Crystal & Space group & Case & experiment & Method & Remark & Result \\
\hline
In₂BiSbO₈ & #71 & - & - & vdW-DF-C09 & - & softest optical mode frequency at q = 0 (negative if unstable) -78.74 cm⁻¹ \\
scandium nitride Sc₂N & #186 & ε_biax = +1.2% in the (112̄0) plane & - & r²SCAN & - & softest optical mode frequency at q = 0 (negative if unstable) 53.70 cm⁻¹ \\
Rb₆Au₂IBr₃ & #5 & with the lattice vectors of Cs₆Au₂IBr₃ & - & GGA-PBEsol & - & softest optical mode frequency at q = 0 (negative if unstable) 28.38 cm⁻¹; mean electronic dielectric constant ε∞ 2.782; static refractive index n(0) averaged over directions 1.668 \\
2H-elemental silicon & - & -1% axial strain in the [0001] direction & unstrained Si (diamond cubic, Fd-3m): thermal conductivity = 150 W/(m K) (300 K); unstrained Si (diamond, Fd-3m): thermal conductivity = 149 W/(m K) (298 K), thermal conductivity = 1.48 W/(cm K), or 148 W/(m K) (300 K) & GGA-PBEsol & - & softest optical mode frequency at q = 0 (negative if unstable) 88.57 cm⁻¹; directionally averaged lattice thermal conductivity κL at 300 K 102.5 W m-1 K-1; lattice contribution to the thermal conductivity normal to the c axis at 300 K 105.6 W m-1 K-1; lattice thermal conductivity κL along c at 300 K 96.29 W m-1 K-1; orientation-averaged phonon thermal conductivity at 300 K for isotopically pure material 107.4 W m-1 K-1 \\
TiVInC & P63mc & - & - & PET-OMat-S (machine-learned potential) & - & softest optical mode frequency at q = 0 (negative if unstable) 64.79 cm⁻¹ \\
Ta₂Nb₂Pt intermetallic & #8 & +2.4% axial strain in the [010] direction & - & GGA-PBEsol & - & softest optical mode frequency at q = 0 (negative if unstable) 100.5 cm⁻¹ \\
chalcopyrite cadmium germanium diarsenide & - & [001]–[110] shear strain: +1.2% & - & GGA-PBEsol & - & softest optical mode frequency at q = 0 (negative if unstable) 41.39 cm⁻¹ \\
RbNaSb₂S₄ & #5 & - & - & GGA-PBEsol & - & softest optical mode frequency at q = 0 (negative if unstable) 41.04 cm⁻¹; mean electronic dielectric constant ε∞ 6.173; static refractive index n(0) averaged over directions 2.485 \\
Al₅P₄Sb & #160 & - & - & HISS & - & softest optical mode frequency at q = 0 (negative if unstable) 56.35 cm⁻¹ \\
CuPd3 & I4/mmm & - & - & PET-OMat-S (machine-learned potential) & - & softest optical mode frequency at q = 0 (negative if unstable) 124.2 cm⁻¹ \\
Si₂CN₄ & #41 & [001]–[100] shear strain: +2.25% & - & GGA-PBEsol & - & softest optical mode frequency at q = 0 (negative if unstable) 94.92 cm⁻¹; mean electronic dielectric constant ε∞ 3.570; static refractive index n(0) averaged over directions 1.889 \\
chalcopyrite CuBSe₂ & - & -1.5% axial strain in the [110] direction & - & GGA-PBEsol & - & softest optical mode frequency at q = 0 (negative if unstable) 75.31 cm⁻¹; mean electronic dielectric constant ε∞ 9.983; static refractive index n(0) averaged over directions 3.160 \\
Al₅P₄As & #82 & at p = 2 GPa & - & GGA-PBEsol & - & softest optical mode frequency at q = 0 (negative if unstable) 131.3 cm⁻¹; directionally averaged lattice thermal conductivity κL at 300 K 37.86 W m-1 K-1; lattice contribution to the thermal conductivity normal to the c axis at 300 K 38.02 W m-1 K-1; lattice thermal conductivity κL along c at 300 K 37.52 W m-1 K-1; orientation-averaged phonon thermal conductivity at 300 K for isotopically pure material 37.86 W m-1 K-1 \\
NbTa₇ intermetallic & #123 & - & - & r²SCAN & - & softest optical mode frequency at q = 0 (negative if unstable) 93.09 cm⁻¹ \\
NaLiSO₄ (sodium lithium sulfate) & #82 & with the lattice vectors of NaLiSeO₄ & - & MACE-MPA-0 (machine-learned potential) & - & softest optical mode frequency at q = 0 (negative if unstable) 109.2 cm⁻¹ \\
Pt5In & P-62m & -0.8% biaxial strain in the (0001) plane & - & PET-OMat-S (machine-learned potential) & - & softest optical mode frequency at q = 0 (negative if unstable) 35.33 cm⁻¹ \\
barium indium oxide Ba₃In₂O₆ & #139 & ε_biax = -2% in the (110) plane & - & GGA-PBEsol & - & softest optical mode frequency at q = 0 (negative if unstable) 53.99 cm⁻¹; mean electronic dielectric constant ε∞ 4.827; static refractive index n(0) averaged over directions 2.197 \\
Zn₃PtSn₈ intermetallic & #221 & - & - & r²SCAN & - & softest optical mode frequency at q = 0 (negative if unstable) 55.33 cm⁻¹ \\
pyrite-type SiN₂ & - & +1% axial strain in the [110] direction & - & GGA-PBEsol & - & softest optical mode frequency at q = 0 (negative if unstable) 397.8 cm⁻¹; mean electronic dielectric constant ε∞ 5.609; static refractive index n(0) averaged over directions 2.368 \\
SiC (carborundum) & #156 & - & - & GGA-PBEsol & - & softest optical mode frequency at q = 0 (negative if unstable) 163.0 cm⁻¹ \\
iron indium boride Fe₂InB₂ & #65 & - & - & GGA-PBEsol & not the ground state & softest optical mode frequency at q = 0 (negative if unstable) 95.38 cm⁻¹ \\
Hg₂ZnSSe₂ & #44 & with the lattice vectors of Cd₂ZnSSe₂ & - & r²SCAN & - & softest optical mode frequency at q = 0 (negative if unstable) 17.75 cm⁻¹ \\
Ge₆SSeTe₄ & #156 & ε_biax = -3% in the (0001) plane, all other strains zero & - & r2SCAN+rVV10 & - & softest optical mode frequency at q = 0 (negative if unstable) 37.03 cm⁻¹ \\
V₂S₃Te & #156 & - & - & rVV10 & - & softest optical mode frequency at q = 0 (negative if unstable) 24.01 cm⁻¹ \\
C54 niobium disilicide & #70 & - & - & HSE & - & softest optical mode frequency at q = 0 (negative if unstable) 204.2 cm⁻¹ \\
AlAsGeSe & #156 & - & - & r2SCAN+D3(BJ) & - & softest optical mode frequency at q = 0 (negative if unstable) 62.20 cm⁻¹ \\
TiMoSiGe & Pmm2 & - & - & GGA-PBEsol & - & softest optical mode frequency at q = 0 (negative if unstable) 81.00 cm⁻¹; λep 0.326; electronic mean free path at T = 300 K 7.605 nm \\
WMn₂Pt intermetallic & #123 & - & - & PET-OMat-S (machine-learned potential) & - & softest optical mode frequency at q = 0 (negative if unstable) 101.2 cm⁻¹ \\
indium aluminum sulfide In₃AlS₆ & #8 & at p = 4 GPa & - & PET-OMat-S+D3(BJ) (machine-learned potential) & doubtful & softest optical mode frequency at q = 0 (negative if unstable) 26.91 cm⁻¹ \\
yttrium lithium fluoride YLi₅F₈ & #119 & with the lattice vectors of LaLi₅F₈ & - & r²SCAN & - & softest optical mode frequency at q = 0 (negative if unstable) -69.43 cm⁻¹ \\
beryllium strontium arsenide Be₂SrAs₂ & #164 & - & - & HSE & - & softest optical mode frequency at q = 0 (negative if unstable) 79.25 cm⁻¹ \\
Co₂SbAsS₂ & #4 & uniaxially strained by +3% along [001], zero transverse strain & - & HSE & - & softest optical mode frequency at q = 0 (negative if unstable) 129.7 cm⁻¹ \\